Simulation summary

[r2SCAN+U] gallium(III) oxide (P2_1/m): density = 5.61 g/cm³; vs observed: Ga2O3 (α (corundum type), R-3c): density = 6.4762 g/cm³ (297 K, X-ray density)
[r2SCAN+U] Ca2O6TaV (P2_1/m): volume = 11.7 Å³/atom
[r2SCAN+rVV10] CaRbSb (P-6m2): volume = 44.2 Å³/atom
[r2SCAN+U] NiO5SiTi (Cc): largest atomic moment = 1.70 μB, magnetisation = 0.00 T, lead of parallel spins over the best other order = -1.4 meV per magnetic atom
[r2SCAN0] AlCs2F6Na (Fm-3m): computed band gap = 10.63 eV
[r2SCAN] Cs3MnO3 (P-1): density = 4.86 g/cm³, cohesive energy = 3.59 eV/atom
[r2SCAN+D4] IIrTe2 (Pca2_1): energy above competing phases = -60 meV/atom
[r2SCAN] GeLi2Mg (F-43m): energy of formation = -0.37 eV/atom
[r2SCAN+U] FeMnO5P (C2/c): largest atomic moment = 4.18 μB, magnetisation = 0.00 T, lead of parallel spins over the best other order = -117 meV per magnetic atom
[r2SCAN] MoSeI (F-43m): density = 6.71 g/cm³, energy above competing phases = 20 meV/atom, cohesive energy = 3.72 eV/atom
[r2SCAN] Ba2PN3 (Cmcm): computed band gap = 1.88 eV
[r2SCAN] Cu4Ho3Ir2Si6 (I4/mmm): energy of formation = -0.81 eV/atom